Computed values

EAM (force field) run on WMo2Co2 (space group I4mm) (remark: without LO-TO splitting) finished: top optical phonon = 232 cm-1